Crystal, Symmetry, Case, Theory, Remark, Result
beta-trisilicon tetranitride, -, "substitutional Fe on the Si site (Fe_Si), charge -1, spin 5/2, about Cs symmetry, nucleus: Si with 4 N at 1.69 to 1.75 Å, 3.11 Å from the atom with the most spin, mean of 2 alike", PBEsol on HSE06 geometries, -, net unpaired spin inside the atomic Voronoi polyhedron 0.021 electrons
A-type lanthanum sesquioxide, -, "O vacancy (V_O), charge -2, spin 1, on the O site with 4 La at a mean 2.39 Å, about C3v symmetry, nucleus: La with 6 O at 2.37 to 2.85 Å, 3.75 Å from the atom with the most spin, mean of 3 alike", r2SCAN on HSE06 geometries, -, net unpaired spin inside the atomic Voronoi polyhedron 0.179 electrons
elemental silicon-I, -, "substitutional Zn atom complexed with F at an interstitial site (Zn_Si–F_i), charge +1, spin 1, about Cs symmetry, nucleus: Si with 4 Si at 2.34 to 2.36 Å, 3.68 Å from the atom with the most spin", hybrid DFT (HSE06), the ground state is unsure; not fully relaxed; sensitive to the k-mesh, net unpaired spin inside the atomic Voronoi polyhedron 0.042 electrons; l = 0 projected spin population in the atom's PAW sphere 0.002 electrons; local p-channel spin population (PAW-sphere projection) 0.018 electrons; d-orbital spin population in the atom's PAW sphere 0.001 electrons
ordered Hf0.5Zr0.5O2, Pc, "substitutional Cu on the Hf site (Cu_Hf), polar orthorhombic phase, Hf and Zr in alternate (001) planes, charge -1, spin 1, about C1 symmetry, nucleus: Cu with 5 O at 1.93 to 2.09 Å, part of the defect and with the most spin", hybrid DFT (HSE06), -, net unpaired spin inside the atomic Voronoi polyhedron 1.024 electrons; l = 0 projected spin population in the atom's PAW sphere -0.008 electrons; local p-channel spin population (PAW-sphere projection) -0.002 electrons; d-orbital spin population in the atom's PAW sphere 1.035 electrons
monoclinic zirconium(IV) oxide, -, "native O interstitial (O_i), charge +1, spin 1/2, about C1 symmetry, nucleus: Zr with 8 O at 2.10 to 2.30 Å, 2.19 Å from the atom with the most spin", r2SCAN on HSE06 geometries, this charge is never the stable one, net unpaired spin inside the atomic Voronoi polyhedron -0.013 electrons
monoclinic hafnium(IV) oxide, P21/c, "substitutional Mo on the Hf site (Mo_Hf), charge -3, spin 1/2, about C1 symmetry, nucleus: Hf with 7 O at 1.99 to 2.41 Å and 1 Mo at 2.74 Å, 2.74 Å from the atom with the most spin", hybrid DFT (HSE06), this charge is never the stable one, net unpaired spin inside the atomic Voronoi polyhedron -0.077 electrons; l = 0 projected spin population in the atom's PAW sphere -0.001 electrons; local p-channel spin population (PAW-sphere projection) -0.001 electrons; d-orbital spin population in the atom's PAW sphere -0.065 electrons
alpha-quartz SiO2, P3221, "F on O's site next to interstitial F, charge -1, spin 1/2, about C1 symmetry, nucleus: F with 1 Si at 1.74 Å, part of the defect, 2.19 Å from the atom with the most spin", hybrid DFT (HSE06), this charge is never the stable one, net unpaired spin inside the atomic Voronoi polyhedron 0.101 electrons; l = 0 projected spin population in the atom's PAW sphere 0.005 electrons; local p-channel spin population (PAW-sphere projection) 0.070 electrons
4H-carborundum, P63mc, "substitutional N on the C site complexed with the Si vacancy (N_C–V_Si), 4H polytype, charge -1, spin 1, on the hexagonal site of C and the quasi-cubic site of Si, about Cs symmetry, nucleus: C with 3 Si at 1.82 to 1.83 Å, 3.31 Å from the atom with the most spin", r2SCAN on HSE06 geometries, -, net unpaired spin inside the atomic Voronoi polyhedron 0.475 electrons
indium gallium zinc oxide, P2/m, "substitutional Ir on the Ga site (Ir_Ga), Ga and Zn ordered in rows, charge +3, spin 1/2, about Cs symmetry, nucleus: In with 6 O at 2.12 to 2.31 Å, 3.71 Å from the atom with the most spin, mean of 2 alike", DD-PBE0 on HSE06 geometries, -, net unpaired spin inside the atomic Voronoi polyhedron 0.001 electrons
rutile tin(IV) oxide, P42/mnm, "substitutional Fe on the Sn site (Fe_Sn), charge 0, spin 2, about D2h symmetry, nucleus: Sn with 6 O at 2.05 to 2.11 Å, 3.16 Å from the atom with the most spin, mean of 2 alike", PBEsol on HSE06 geometries, -, net unpaired spin inside the atomic Voronoi polyhedron 0.008 electrons
alpha-Al2O3, R-3c, "Cu on Al's site, charge +1, spin 1/2, about C1 symmetry, nucleus: Cu with 6 O at 1.86 to 1.99 Å, part of the defect and with the most spin", hybrid DFT (HSE06), -, net unpaired spin inside the atomic Voronoi polyhedron 0.501 electrons; l = 0 projected spin population in the atom's PAW sphere -0.007 electrons; local p-channel spin population (PAW-sphere projection) -0.008 electrons; d-orbital spin population in the atom's PAW sphere 0.516 electrons
Si2N2O, Cmc21, "Sn on Si's site, charge -1, spin 1/2, about C1 symmetry, nucleus: Si with 1 O at 1.62 Å and 3 N at 1.72 to 1.75 Å, 3.02 Å from the atom with the most spin", DD-PBE0 on HSE06 geometries, this charge is never the stable one, net unpaired spin inside the atomic Voronoi polyhedron 0.004 electrons
zinc-blende GaAs, F-43m, "N on As's site next to a vacancy of As, charge 0, spin 1/2, about C1 symmetry, nucleus: Ga with 4 As at 2.45 to 2.46 Å, 4.08 Å from the atom with the most spin", PBEsol on HSE06 geometries, this charge is never the stable one, net unpaired spin inside the atomic Voronoi polyhedron 0.021 electrons
zinc-blende Si0.5Ge0.5, F-43m, "substitutional P on the Ge site complexed with the Si vacancy (P_Ge–V_Si), an ordered alloy, charge 0, spin 1/2, about Cs symmetry, nucleus: Si with 4 Ge at 2.39 to 2.41 Å, 2.4 Å from the atom with the most spin, mean of 2 alike", PBEsol on HSE06 geometries, -, net unpaired spin inside the atomic Voronoi polyhedron 0.042 electrons
cubic boron nitride, -, "boron–nitrogen divacancy (V_B–V_N), charge +2, spin 1, about C3v symmetry, nucleus: B with 4 N at 1.53 to 1.58 Å, 1.53 Å from the atom with the most spin, mean of 3 alike", hybrid DFT (HSE06), -, net unpaired spin inside the atomic Voronoi polyhedron -0.007 electrons; l = 0 projected spin population in the atom's PAW sphere -0.004 electrons; local p-channel spin population (PAW-sphere projection) -0.011 electrons
wurtzite GaN, P63mc, "Mn on Ga's site, charge 0, spin 2, about C3v symmetry, nucleus: Mn with 4 N at 1.91 to 2.01 Å, part of the defect and with the most spin", DD-PBE0 on HSE06 geometries, -, net unpaired spin inside the atomic Voronoi polyhedron 3.749 electrons
wurtzite aluminium nitride, P63mc, "substitutional As on the N site (As_N), charge +1, spin 1/2, about C3v symmetry, nucleus: Al with 4 N at 1.86 to 1.93 Å, 4.77 Å from the atom with the most spin, mean of 3 alike", hybrid DFT (HSE06), -, net unpaired spin inside the atomic Voronoi polyhedron 0.005 electrons; l = 0 projected spin population in the atom's PAW sphere 0.001 electrons; local p-channel spin population (PAW-sphere projection) 0.003 electrons; d-orbital spin population in the atom's PAW sphere 0.001 electrons
3C-gallium monophosphide, -, "substitutional O on the P site (O_P), charge 0, spin 1/2, about C3v symmetry, nucleus: Ga with 1 O at 2.00 Å and 3 P at 2.36 to 2.40 Å, 3.74 Å from the atom with the most spin, mean of 3 alike", DD-PBE0 on HSE06 geometries, -, net unpaired spin inside the atomic Voronoi polyhedron 0.034 electrons